| compound | system | theory | remark | log10 of net reaction events per site per second at 150 °C, disregarding competing reactions | log10 of net reaction events per site per second at 250 °C, disregarding competing reactions | log10 of net reaction events per site per second at 350 °C, disregarding competing reactions |
|---|---|---|---|---|---|---|
| a-HfO2 with an OH site density of 6.7 sites/nm² | reaction [C3H7O]* + HfCl4 → Cl* + [C3H7O]HfCl3 at a full inhibitor layer of isopropanol (bound by iPrOH + OH* → C3H7O* + H2O; 5.0 per nm²), 1.19 nm² slab cell, gas phase at 10 Pa | transition-state theory on HSE06-D3(BJ)//r2SCAN+rVV10 | not checked against measurements; from a constrained structure, not a true saddle; one patch of a glass that a learned potential made; other bonds change too; the top may be a constrained point on the way into the layer; with estimated vibrations | -5.3 | -4.5 | -3.9 |